First-principles data

At the PBEsol ΔSCF on r²SCAN+rVV10 geometries level, a Si atom (in C4H11OSi; bonded to O and 2 C, and to O of the surface) of the adsorbed product of the step O-H* + SiMe3(OEt) → O-SiMe2(OEt)* + CH4 on amorphous SiO2 with 4.1 OH groups/nm² (surface coverage 0.69 nm⁻²) (remark: not checked against measurements; one small patch, and a learned potential made the glass; the surface is metastable, as it has a lower form; the product may have lower forms) shows a core-level Si 2p3/2 binding-energy shift (relative to Si bonded to O and 3 C in gaseous SiMe3(OEt)) of 0.94 eV.